Calculated properties

Calculations on the Ta_{Hf}-Mg_{Hf} associate in HfO2 (hafnium oxide) in Pca2_1 (charge 0, spin 1/2, about C1 symmetry, nucleus: Ta with 7 O at 1.86 to 2.22 Å, part of the defect, 3.49 Å from the atom with the most spin) with DD-PBE0 on HSE06 geometries (remark: transition-metal guests' couplings missed their lab check; this charge is never the stable one; the PAW potential made test molecules' isotropic parts too large; the electron may be partly the host's own; the isotropic part lacks core polarization) yield a ¹⁸¹Ta isotropic hyperfine constant a of -0.59 MHz. With rev-vdW-DF2, we obtain for the band of the O-H stretch of hydrogen-bonded OH bonded to Hf (one mode per cell) at the reacting site after the step O-Hf(C5H5)2Cl* + H2O → O-Hf(C5H5)2(OH)* + HCl (earlier: HfCp2Cl2 binds at O-H and loses Cl as HCl) on low-cristobalite SiO2(101) (single-silanol coverage: 4.9 nm⁻²) (1.6 nm² cell) (remark: not checked against measurements; the product may have lower forms) a surface-normal component of the infrared intensity per cell of 27 km/mol. With rev-vdW-DF2 on r²SCAN+rVV10 geometries, we obtain for NO/porous graphene (one molecule, free-standing sheet, one C6 ring removed, 6 rim atoms with one H each) (in its physisorption well) a total magnetic moment of 1 μB. Calculations on the reaction Ga-O + NH3 → Ga-NH2 + H-O of one molecule with one Ga-O bond in InGaZnO4 in the amorphous state (at one 1.84 Å bond picked as typical, with the attacked Ga bonded to 4 O, and the leaving O to 2 Ga and 1 Zn at angles of 111° and 113° to the bond) with r²SCAN+rVV10 (remark: this method missed its lab check on reaction energies; a learned potential made the glass; other bonds change too; the search is unsure in glasses with a metal; the attacked bond doesn't fully break) yield an overall reaction energy from the free gas molecule and guest-free glass to the product (negative if downhill) of 1.79 eV.